DFT results

optB86b-vdW gives a bilayer of ZrSSe (Se-Zr-S from the bottom) on SnSe2 in AbC AbC stacking (sites lettered from the bottom, anions in capitals, strained to a common lattice) (remark: not checked against measurements) a valence band maximum relative to the vacuum above of -5.888 eV and a conduction band minimum relative to the vacuum above of -5.340 eV.
RPBE on r2SCAN geometries gives the recoil ejection of Ni from the surface of bare NiSi(010), in the setting Pnma, whose b is the shortest axis (Ni pushed directly away from the surface along its normal, 3 Ni-Ni and 4 Ni-Si bonds holding it, 0.03 Å beneath the uppermost atom, 1.13 nm² cell at 0 K) (remark: not checked against measurements) a frozen-atom removal energy (to take neutral Ni far away with every atom frozen) of 5.33 eV.
r2SCAN+rVV10 with HSE06 band edges gives a substitutional iridium impurity at the indium site in indium monoantimonide (InSb) (using elemental reference phases for the atomic chemical potentials) (remark: an unsure finite-size correction; not checked against measurements) a formation energy with Fermi level in mid gap of 1.99 eV and a most stable charge with Fermi level in mid gap of 1 e.
r2SCAN ΔSCF on r2SCAN+rVV10 geometries gives an N atom (bonded to 2 H and C, and to Si of the surface) of intact adsorbed EtNH2 on bare Si(100), with buckled dimers (p(2×2)) (coverage 0.85 per nm²) a core-level N 1s binding energy (from the vacuum level of the adsorbate-free surface, calibrated to one measured line) of 406.44 eV.
r2SCAN+rVV10 predicts that the reaction Hf-O + HCl → Hf-Cl + H-O of one molecule with one Hf-O bond in amorphous Hf2Si2O5N2 (mean over 3 typical bonds) (remark: this method missed its lab check on reaction energies; a learned potential made the glass; the search is unsure in glasses with a metal; many such bonds gave no path; at some sites the attacked bond doesn't fully break; at some sites it includes a lasting rearrangement of the glass) has a reaction energy (from the free gas and the empty glass, negative if favourable) of 0.09 eV.
LAK ΔSCF on r2SCAN geometries predicts that an O atom (neighbours In at 2.10 Å (which has 5 O), In at 2.11 Å (5 O), In at 2.14 Å (5 O); 2.44 Å from the defect) at an O vacancy holding two H (charge 0; as two H on metals; the missing O was bonded to 4 In; nearest metals In at 2.1 Å, In at 2.3 Å, In at 2.4 Å, In at 2.8 Å and Zn at 3.7 Å) in amorphous In-Zn oxide (In:Zn = 2:1) (remark: not checked against measurements; a learned potential made the glass) has a core-level O 1s binding-energy shift (relative to its element's mean in the defect-free film) of -0.26 eV.
HSE06-D3(BJ)//r2SCAN+rVV10 gives the etch step (*Si)GeCl3 → *SiCl + GeCl2(g) (GeCl2 leaving; once the site has reacted with 2 Cl2) on Cl/Si0.5Ge0.5(100)-(2×1) at a coverage of one Cl on each dimer atom (at the Ge that starts bonded to Cl at 2.18, Cl at 2.18, Cl at 2.20, Cl at 2.77 and Si at 2.53 Å, whose 2.18 Å bond breaks, whose 2.53 Å bond breaks, 1.22 nm² cell) (remark: r2SCAN+rVV10 missed its lab check on barriers; a lower path may exist; includes the strain of a crowded layer; may include the relief of strain in an etched pit; one random arrangement of the alloy; other bonds change too) a reverse barrier (from the adsorbed products) of 0.98 eV.
DFT-HSE06 gives an H interstitial in amorphous In-Ga-Sn-Zn-O with atomic ratio In:Ga:Sn:Zn = 2:1:1:2 (over 18 sampled electron-trap-capable sites, E_C − E_F = 0 eV) (remark: a learned potential made the glass; not checked against measurements) a share of sites whose stable charge is +1 of 100 %.
optB88-vdW//rev-vdW-DF2 gives cyclo[CCH(O)CH2CH2CHCHCH2CH2](ads) + O(ads) → cyclo[CCH(O)CH2CH2CCHCH2CH2](ads) + OH(ads) on Rh(100) (remark: the same calculation in rev-vdW-DF2 missed its lab check) an activation barrier from the separately adsorbed reactants of 1.22 eV.
transition-state theory with Eckart tunneling on ωB97M-V//ωB97X-D3(BJ) gives the protolysis reaction VCl4(g) + (CH3)3CNH2(g) → V((CH3)3CNH)Cl3(g) + HCl(g) (remark: this method missed its lab check on rates) a log10 of the reaction probability per collision (100 °C, high-pressure limit) of -10.6, a log10 of the reaction probability per collision (200 °C, high-pressure limit) of -9.5, a log10 of the reaction probability per collision (300 °C, high-pressure limit) of -8.8 and a log10 of the reaction probability per collision (400 °C, high-pressure limit) of -8.3.
DFT-r2SCAN gives an O atom (bonded to 2 In and 1 Ga; 3.26 Å from the defect) at an O vacancy holding one H (charge -1; as H on metal; the missing O was bonded to 1 In, 1 Ga and 1 Zn; nearest metals Ga at 1.7 Å, Zn at 1.7 Å, In at 2.4 Å, Ga at 2.6 Å and In at 2.9 Å) in a-InGaZnO4 (remark: not checked against measurements; a learned potential made the glass; it may ionize in a larger cell; metals trap two of the electrons, and in HSE06 such forms are almost never as stable as charge +1; without the cell's charged background, about 0.2 eV higher per unit of positive charge; with the core hole its sign may differ) an initial-state O 1s binding-energy shift (relative to its element's mean in the defect-free film) of 0.01 eV and an initial-state O 1s binding-energy shift (relative to the same atom without the defect) of 0.08 eV.
r2SCAN+rVV10//rev-vdW-DF2 gives the reaction SiCH3* → CH3* + Si* on Si-terminated IrSi(011) (axes b < a < c) precovered with 12.7 Si per nm² (supercell area of 1.57 nm²) (remark: not checked against measurements; the surface itself rearranges) a reaction energy (each species adsorbed separately) of -0.21 eV.